DFT results

Compound & Space group & Case & Method & Remark & Result & lab value \\
\hline
zinc-blende SnGe & - & - & DFT-PBE & - & DOS at the Fermi level 0.051 states/eV per atom & - \\
BiSbS3 & - & sheet & DFT-PBE & doubtful & electron affinity (EA) 5.29 eV & - \\
PbCdSeTe & R3m & at 4.5 GPa & DFT-HSE06 & - & calculated band gap 0.28 eV & - \\
Sr$_{2}$ZrSnO$_{6}$ & Pmm2 & - & DFT-PBE & - & calculated minimum vertical band gap 2.889 eV & - \\
YRu$_{2}$Si$_{2}$ & I4/mmm & - & DFT-PBE & - & volume 16.8 Å^3/atom & - \\
VMnFe4 & P-6m2 & +3% biaxial strain in the (0001) plane, other dimensions held & MACE-MPA-0 (machine-learned potential) & - & energy relative to the unstrained structure 20.28 meV/atom; mean biaxial stress (tension positive) 8.616 GPa & - \\
NbMoS$_{2}$Se$_{2}$ & P3m1 & - & PBE+D3(BJ) & - & a 3.286 angstrom; unit cell dimension c 12.30 angstrom; calculated density 5.930 g/cc; average nearest-neighbor distance 2.475 angstrom; smallest first-neighbour distance of selenium 2.539 angstrom; maximum first-shell Se–neighbour separation r$_{max}$ 2.584 angstrom & - \\
InAl$_{3}$N$_{4}$ & P3m1 & cell parameters taken from GaAl$_{3}$N$_{4}$ & DFT-PBE & without LO-TO splitting & highest-frequency Γ mode without LO–TO splitting 875 1/cm & - \\
NaMg$_{4}$LaSb$_{4}$ & P2/m & - & BLYP+D3 & - & enthalpy of formation -0.80 eV atom⁻¹ & - \\
cubic PbTiO3 & Pm-3m & started as Pmmm & rVV10 & doubtful: it includes the strain energy of another functional's geometry & enthalpy of formation -2.54 eV atom⁻¹ & PbTiO3 (macedonite, P4mm): formation enthalpy -1198.7 kJ/mol (298.15 K) \\
TiVO$_{4}$ & Pmc2$_{1}$ & - & DFT-PBEsol & - & a 3.768 angstrom; b lattice parameter 8.691 angstrom; unit cell dimension c 5.831 angstrom; calculated density 2.831 g/cc; average nearest-neighbor distance 1.813 angstrom & - \\
HfZr & P$\bar{6}$m2 & at 1.5 gigapascals & DFT-PBEsol & - & volume 21.8 Å^3/atom & - \\